Calculated properties

crystal, system, method, remark, result
α-Al2O3, "Al-site Ag (Ag_Al), charge 0, spin 1, about C3 symmetry, nucleus: Al with 6 O at 1.82 to 1.99 Å, 3.25 Å from the atom with the most spin, mean of 3 alike", DD-PBE0 on HSE06 geometries, -, net spin on the atom (in its Voronoi cell) 0.000 electrons
protolytic ligand substitution of IrCl3(g) with HN(CH3)2(g) that produces Ir(N(CH3)2)Cl2(g) and releases HCl(g), -, PBE0-D3(BJ)//ωB97X-D3(BJ), the same calculation in ωB97M-V missed its lab check on activation energies; strong spin-orbit coupling is left out, "activation enthalpy at 298 K (from separated reactants, singlet path) -0.6 kJ/mol"
SiGe cluster model SiH(GeH3)2-H undergoing Si-H oxidation by H2SO5 in water, "3 more explicit waters, c(etchant) = 1 mol/L, etchant preassembled, oxidation in one step", PBE0-D3(BJ)/SMD//B3LYP-D4, "this method missed its lab check; B3LYP-D4 and ωB97M-V disagree, so the saddle may be misplaced", "Gibbs energy barrier at 25 °C (largest rise from the reactants or any minimum reached first) 101.2 kJ/mol; log10 of the Eyring rate per bond in s⁻¹ (25 °C, 1 mol/L of preassociated etchant) -4.9"
"zirconium-doped, cation-deficient ZnO, hexagonal BN-like polymorph with planarity enforced, 2.08% dopant and 2.08% compensating vacancies on cation sites", "zero external stress, random alloy modelled by one Zn46ZrO48 SQS", PBEsol, not checked against measurements, lattice constant a 3.417 Å; lattice constant c 4.491 Å